First-principles data

formula  symmetry  method  result
Mn3CrTe4  P-3m1  r2SCAN meta-GGA  plasma frequency ω_p 1.28 eV; r.m.s. Fermi speed 1.63 ×10⁵ m/s; ρ_0λ product 55.1 ×10⁻¹⁶ Ω m²; lowest free-carrier plasma energy 1.15 eV; maximum plasma energy ħω_p 1.34 eV; resistivity–mean free path product along the best axis 49.3 ×10⁻¹⁶ Ω m²
Ni₂FeS₄  Fd3̄m, cubic  r2SCAN meta-GGA  plasma frequency ω_p 2.22 eV; r.m.s. Fermi speed 2.62 ×10⁵ m/s; ρ_0λ product 27.0 ×10⁻¹⁶ Ω m²; charge-current spin polarization P_j -56 %
V₁₂Zn₃Ga  Pmmm, orthorhombic  r2SCAN meta-GGA  plasma frequency ω_p 1.94 eV; r.m.s. Fermi speed 1.35 ×10⁵ m/s; ρ_0λ product 20.3 ×10⁻¹⁶ Ω m²; lowest free-carrier plasma energy 1.50 eV; maximum plasma energy ħω_p 2.38 eV; resistivity–mean free path product along the best axis 15.8 ×10⁻¹⁶ Ω m²
RhPdAs  F4̄3m, cubic  r2SCAN meta-GGA  plasma frequency ω_p 5.10 eV; r.m.s. Fermi speed 5.06 ×10⁵ m/s; ρ_0λ product 11.8 ×10⁻¹⁶ Ω m²
Ta4Nb2C3P3  C2/c  r2SCAN meta-GGA  plasma frequency ω_p 4.77 eV; r.m.s. Fermi speed 6.30 ×10⁵ m/s; ρ_0λ product 14.2 ×10⁻¹⁶ Ω m²; lowest free-carrier plasma energy 4.70 eV; maximum plasma energy ħω_p 4.83 eV; resistivity–mean free path product along the best axis 14.0 ×10⁻¹⁶ Ω m²
InGaRhS₄  Imma, orthorhombic  r2SCAN meta-GGA  plasma frequency ω_p 2.26 eV; r.m.s. Fermi speed 3.83 ×10⁵ m/s; ρ_0λ product 38.3 ×10⁻¹⁶ Ω m²; lowest free-carrier plasma energy 1.98 eV; maximum plasma energy ħω_p 2.41 eV; resistivity–mean free path product along the best axis 32.5 ×10⁻¹⁶ Ω m²
MgRhZn4  F-43m  r2SCAN meta-GGA  plasma frequency ω_p 5.06 eV; r.m.s. Fermi speed 6.30 ×10⁵ m/s; ρ_0λ product 12.4 ×10⁻¹⁶ Ω m²
TmV₆Sn₆  P6/mmm, hexagonal  r2SCAN meta-GGA  plasma frequency ω_p 1.92 eV; r.m.s. Fermi speed 3.11 ×10⁵ m/s; ρ_0λ product 44.7 ×10⁻¹⁶ Ω m²; lowest free-carrier plasma energy 1.73 eV; maximum plasma energy ħω_p 2.01 eV; resistivity–mean free path product along the best axis 42.1 ×10⁻¹⁶ Ω m²
MgAgZn  Imma, orthorhombic  r2SCAN meta-GGA  plasma frequency ω_p 6.51 eV; r.m.s. Fermi speed 10.4 ×10⁵ m/s; ρ_0λ product 13.1 ×10⁻¹⁶ Ω m²; lowest free-carrier plasma energy 5.93 eV; maximum plasma energy ħω_p 6.95 eV; resistivity–mean free path product along the best axis 11.4 ×10⁻¹⁶ Ω m²
Au₂Al  Pnma, orthorhombic  r2SCAN meta-GGA  plasma frequency ω_p 6.65 eV; r.m.s. Fermi speed 11.4 ×10⁵ m/s; ρ_0λ product 13.5 ×10⁻¹⁶ Ω m²; lowest free-carrier plasma energy 5.65 eV; maximum plasma energy ħω_p 7.33 eV; resistivity–mean free path product along the best axis 11.2 ×10⁻¹⁶ Ω m²
Sc3PdGaAl2Ge2  Amm2  r2SCAN meta-GGA  plasma frequency ω_p 3.00 eV; r.m.s. Fermi speed 3.90 ×10⁵ m/s; ρ_0λ product 22.5 ×10⁻¹⁶ Ω m²; lowest free-carrier plasma energy 2.58 eV; maximum plasma energy ħω_p 3.23 eV; resistivity–mean free path product along the best axis 19.5 ×10⁻¹⁶ Ω m²
Cu₂Au₃Zn  Cmmm, orthorhombic  r2SCAN meta-GGA  plasma frequency ω_p 8.37 eV; r.m.s. Fermi speed 12.0 ×10⁵ m/s; ρ_0λ product 8.61 ×10⁻¹⁶ Ω m²; lowest free-carrier plasma energy 8.32 eV; maximum plasma energy ħω_p 8.43 eV; resistivity–mean free path product along the best axis 8.35 ×10⁻¹⁶ Ω m²
Fe₅B₂P  I4/mcm, tetragonal  r2SCAN meta-GGA  plasma frequency ω_p 3.63 eV; r.m.s. Fermi speed 2.85 ×10⁵ m/s; ρ_0λ product 13.3 ×10⁻¹⁶ Ω m²; lowest free-carrier plasma energy 3.31 eV; maximum plasma energy ħω_p 3.79 eV; resistivity–mean free path product along the best axis 12.8 ×10⁻¹⁶ Ω m²
Sr2Ni4Ga3Si  P-4m2  r2SCAN meta-GGA  plasma frequency ω_p 4.11 eV; r.m.s. Fermi speed 4.36 ×10⁵ m/s; ρ_0λ product 13.4 ×10⁻¹⁶ Ω m²; lowest free-carrier plasma energy 2.73 eV; maximum plasma energy ħω_p 4.65 eV; resistivity–mean free path product along the best axis 10.5 ×10⁻¹⁶ Ω m²
HfNbMn₄  F4̄3m, cubic  r2SCAN meta-GGA  plasma frequency ω_p 0.88 eV; r.m.s. Fermi speed 1.12 ×10⁵ m/s; ρ_0λ product 78.1 ×10⁻¹⁶ Ω m²
Y₄Ni₄Bi₃Sb₅  P4̄m2, tetragonal  r2SCAN meta-GGA  plasma frequency ω_p 3.94 eV; r.m.s. Fermi speed 5.32 ×10⁵ m/s; ρ_0λ product 18.9 ×10⁻¹⁶ Ω m²; lowest free-carrier plasma energy 2.38 eV; maximum plasma energy ħω_p 4.52 eV; resistivity–mean free path product along the best axis 14.8 ×10⁻¹⁶ Ω m²